Computed values

crystal  space group  method  result
ZnGa5  No. 65  r²SCAN  theoretical electronic band gap 0.0 eV
CoRh9Pt2  No. 123  r²SCAN  spontaneous magnetization 0.29 T; spin polarization of the density of states at the Fermi level -6 %